Simulation summary

* TiOBr (Pmmn), ultrathin sheet, number of layers: 1: r²SCAN+rVV10 density of states within about 0.2 eV of the Fermi energy 0.501 states/eV per atom
* SrPd2As2(100) (I4/mmm), film thickness 6.5 Å: r2SCAN meta-GGA (remark: doubtful) density of states within about 0.2 eV of the Fermi energy 0.436 states/eV per atom
* Nb2Cr2CN(010) (P21/m), film thickness 9.1 Å: r²SCAN+rVV10 (remark: doubtful: a missing or small moment may come from starting with too little spin, or none) density of states within about 0.2 eV of the Fermi energy 0.628 states/eV per atom
* In (I4/mmm): DFT (PBEsol) density of states within about 0.2 eV of the Fermi energy 0.462 states/eV per atom, avg. Fermi velocity vF 14.41 10⁵ m/s
* Au2CuSn(110) (P4mm), film thickness 7.5 Å: DFT (PBEsol) density of states within about 0.2 eV of the Fermi energy 0.364 states/eV per atom
* orthorhombic FeB4: DFT-LDA density of states within about 0.2 eV of the Fermi energy 0.314 states/eV per atom
* NaCl-type YSe(001), film thickness 11.4 Å: DFT (PBE) density of states within about 0.2 eV of the Fermi energy 0.489 states/eV per atom
* Ta2WN3, (10-10)-oriented film, roughly 9 angstroms thick, using the ordered phase's crystallographic axes, outermost nitrogen atoms replaced by phosphorus: DFT (PBE) density of states within about 0.2 eV of the Fermi energy 0.553 states/eV per atom
* In2B (Pnnm): LDA (VWN) density of states within about 0.2 eV of the Fermi energy 0.332 states/eV per atom
* PdHg, (110) film, about 11 Å thick, with Fe for the outermost Hg: DFT-LDA (remark: doubtful) density of states within about 0.2 eV of the Fermi energy 1.047 states/eV per atom
* NiGe, (001)-oriented film, thickness ≈ 12 Å, Si substituted for the outermost Ge: r2SCAN meta-GGA density of states within about 0.2 eV of the Fermi energy 0.412 states/eV per atom
* CoPtNi (P3m1): DFT (PBE) density of states within about 0.2 eV of the Fermi energy 1.210 states/eV per atom, avg. Fermi velocity vF 3.178 10⁵ m/s, spin polarization P close to the Fermi level -70.69 %, maximum local spin moment 1.905 Bohr magnetons
* MgLiBi (F-43m): BLYP density of states within about 0.2 eV of the Fermi energy 0.247 states/eV per atom, avg. Fermi velocity vF 6.400 10⁵ m/s
* TiTaAl4 (Amm2): DFT (PBE) density of states within about 0.2 eV of the Fermi energy 0.416 states/eV per atom
* Nb5V2(100) (C2/m), film thickness 9.3 Å: r2SCAN meta-GGA density of states within about 0.2 eV of the Fermi energy 1.103 states/eV per atom
* B19 TiPt: r2SCAN meta-GGA density of states within about 0.2 eV of the Fermi energy 0.880 states/eV per atom, avg. Fermi velocity vF 3.701 10⁵ m/s